Computed values

[r²SCAN] rhombohedral Ti3Mo2Ru2(21-37) slab (R-3m, No. 166): vacuum work function = 3.83 eV